Q: What does r²SCAN give for CoInTiS3 (cobalt indium titanium sulfide) [P21/m]?
A: The bulk modulus K is 32 GPa.

Task: estimate the r²SCAN result for Pt2AuIn intermetallic [Cmmm].
Answer: mean atomic volume 16.9 A^3/atom

Task: estimate the r²SCAN+U result for Fe4K4O20P5 [Cc].
Answer: formation enthalpy -2.34 eV/atom

Task: estimate the r²SCAN result for Cr2FePt9 [P4/mmm].
Answer: 11 component of the elastic stiffness tensor in Voigt notation 342 GPa, 12 component of the elastic stiffness tensor in Voigt notation 193 GPa, 13 component of the elastic stiffness tensor in Voigt notation 195 GPa, 33 component of the elastic stiffness tensor in Voigt notation 340 GPa, 44 component of the elastic stiffness tensor in Voigt notation 110 GPa and 66 component of the elastic stiffness tensor in Voigt notation 116 GPa

Task: estimate the r²SCAN result for N2PTi4 [Cmcm].
Answer: unscreened plasma energy of the conduction electrons 2.92 eV, minimum principal-axis bare plasma energy ħω_p,min 2.22 eV, plasmonic FOM (−Re ε/Im ε) at 633 nm 0.19, percentage of solar radiation absorbed by an opaque slab 40 %, visible light transmission (VLT) through a 10 nm film 24 % and mean imaginary dielectric constant ε₂ due to interband transitions at wavelengths of 800 to 2500 nm 46

Task: estimate the r²SCAN+rVV10 result for CsNaHgSe (cesium sodium mercury selenide) [P4/nmm].
Answer: mean Cs Bader volume 37.3 Å³, mean Na Bader volume 9.9 Å³, mean Hg Bader volume 39.0 Å³ and mean Se Bader volume 48.3 Å³

Experiment gives KO3Ta (Pm-3m) a bulk modulus of 230 GPa.
Q: What does r²SCAN give for cubic KO3Ta?
A: The slope of Eg versus pressure is 12.5 meV/GPa, the calculated volume deformation potential of the band gap aV is -2.62 eV, the calculated hydrostatic deformation potential of the lowest direct gap (dE/d ln V) is -2.19 eV and the hydrostatic bulk modulus is 209 GPa.

Q: What does r²SCAN give for Ti5P3 (titanium phosphide) [Pnma]?
A: The product of resistivity and electron mean free path along the least favourable axis is 35.7 ×10⁻¹⁶ Ω m².

Q: What does r²SCAN give for LaPtZn2Al intermetallic [Imm2]?
A: The N(EF) is 0.59 per eV per atom.

Task: estimate the r²SCAN+rVV10 result for Cs5PaS5 (cesium protactinium sulfide) [C2].
Answer: mh* (2° from c) 1.5 m_e and hole effective mass at 2° from the normal to the bc plane 20 m_e

Q: What does r²SCAN give for Ti5Co4Au intermetallic [P4/mmm]?
A: The NN Ti–Co separation is 2.56 Å and the NN Ti–Au separation is 2.86 Å.

Task: estimate the r²SCAN+U result for CsRb2UO4 (cesium rubidium uranium oxide) [C2/m].
Answer: mean Cs Bader volume 32.3 Å³, mean Rb Bader volume 26.5 Å³, mean U Bader volume 16.5 Å³ and mean O Bader volume 16.4 Å³